{"formula": "Ge(111) with one H bonded to every outermost Ge atom", "case": "etch step (*Ge)3GeI + I2(g) → (*Ge)2GeI2 + *GeI (I2 breaking the Ge-Ge back bond), 1.25 nm² surface cell", "xc": "r2SCAN+rVV10", "zero-point correction to the adsorption energy before reaction [eV]": 0.01}
{"formula": "amorphous indium zinc oxide with an atomic In:Zn ratio of 1:2", "case": "O atom (bonded to 1 In and 3 Zn; 3.84 Å from the defect) at interstitial H (charge -1; as a hydroxyl; nearest metals Zn at 2.4 Å, Zn at 2.4 Å, Zn at 2.4 Å, Zn at 2.4 Å and In at 2.5 Å)", "xc": "r²SCAN", "remark": "not checked against measurements; a learned potential made the glass; it may ionize in a larger cell; metals trap two of the electrons, and in HSE06 such forms are almost never as stable as charge +1; without the cell's charged background, about 0.2 eV higher per unit of positive charge; with the core hole its sign may differ", "initial-state O 1s binding-energy shift (relative to its element's mean in the defect-free film) [eV]": 0.28, "initial-state O 1s binding-energy shift (relative to the same atom without the defect) [eV]": -0.14}